First-principles data

When Ti2GaC(0001) (P6_3/mmc) on top of ScPt(111) (Pm-3m) is calculated with r2SCAN+rVV10, the interface separation energy is 3.67 J m-2, the shortest nearest-neighbor distance across the interface is 2.52 angstrom and the work function difference (Ti2GaC minus ScPt) is 0.474 eV.
When P63/mmc Mg(0001) on P63/mmc CuScO2(10-10) is calculated with r2SCAN+rVV10 with HSE06 band edges (remark: this method failed a lab check: a barrier's change between two metals on one substrate), the Schottky barrier Φn is 0.904 eV and the Schottky barrier Φp is 2.75 eV.
When ZnS(111)A (F-43m) on top of TeO2(110) (P4_12_12) is calculated with r2SCAN+rVV10, the interface separation energy is 0.959 J m-2, the shortest nearest-neighbor distance across the interface is 1.90 angstrom and the dipole potential step across the interface is -0.0591 eV.
We ran HSE06 + spin-orbit coupling on In0.5625Ga0.4375As0.25Sb0.75/Al0.0625In0.9375As on a (001) GaSb substrate and found that its conduction-band offset (Al0.0625In0.9375As minus In0.5625Ga0.4375As0.25Sb0.75) is -0.448 eV, its valence-band offset (In0.5625Ga0.4375As0.25Sb0.75 minus Al0.0625In0.9375As) is 0.606 eV, its calculated band gap Eg of In0.5625Ga0.4375As0.25Sb0.75 is 0.200 eV and its calculated band gap Eg of Al0.0625In0.9375As is 0.359 eV.